{"formula": "Cs4CdZnPb2", "sg": "C2/m", "case": "Hg substituting for Zn, 1 in 4", "xc": "r2SCAN+rVV10", "ΔE_sub [eV]": -0.40}
{"formula": "cubic ZnY4Se3", "sg": "Pm-3m", "case": "Hg-for-Zn substitution, 1 in 4", "xc": "r2SCAN meta-GGA", "remark": "doubtful", "ΔE_sub [eV]": -0.47}